Q: What does r2SCAN give for a neutral Pd interstitial in PdAu2Sn2 in C2/c (30-atom cell)?
A: The largest shift of a host atom is 0.633 Å.